Ta(NH3)I2* dissociation to Ta(NH3)I* + I* over ε-TaN(10-11) with N termination was studied in harmonic transition-state theory on r2SCAN+rVV10//rev-vdW-DF2 (remark: the same calculation in rev-vdW-DF2 missed its lab check on barriers), where its log10 k_fwd (s⁻¹) at 200 °C equals 12.1, its log10 k_fwd (s⁻¹) at 300 °C equals 12.2, its log10 k_fwd (s⁻¹) at 400 °C equals 12.2 and its log10 kb (s⁻¹ per site, unit coverages) at 300 °C equals 11.0.
the H-transfer step from adsorbed CH2CHCHC to the W(110) surface, CH2CHCHC* → CHCHCHC* + H* was studied in harmonic transition-state theory on optB88-vdW//rev-vdW-DF2 (remark: the same calculation in rev-vdW-DF2 missed its lab check on barriers), where its log10 k_fwd (s⁻¹) at 200 °C equals 11.2, its log10 k_fwd (s⁻¹) at 300 °C equals 11.6, its log10 k_fwd (s⁻¹) at 400 °C equals 11.9 and its log10 kb (s⁻¹ per site, unit coverages) at 300 °C equals 3.9.
the reaction Rh(CH2CHCH2)(CO)2* → Rh(CO)2* + CH2CHCH2* on Si-terminated MnP-type RhSi(011) (axes b < a < c) was studied in harmonic transition-state theory on RPBE//rev-vdW-DF2, where its log10 k_fwd (s⁻¹) at 200 °C equals 13.0, its log10 k_fwd (s⁻¹) at 300 °C equals 13.1, its log10 k_fwd (s⁻¹) at 400 °C equals 13.1, its log10 kb (s⁻¹ per site, unit coverages) at 300 °C equals 4.0 and its log₁₀ of the surface reaction probability per collision from the gas phase at 300 °C equals 0.0.
the elementary step Mo(HI)N* → MoN* + HI* on the Mo/N termination of β-Mo2N(001) was studied in harmonic transition-state theory on rev-vdW-DF2 (remark: this method missed its lab check on barriers), where its log10 k_fwd (s⁻¹) at 200 °C equals 9.2, its log10 k_fwd (s⁻¹) at 300 °C equals 9.8, its log10 k_fwd (s⁻¹) at 400 °C equals 10.3 and its log10 kb (s⁻¹ per site, unit coverages) at 300 °C equals 11.1.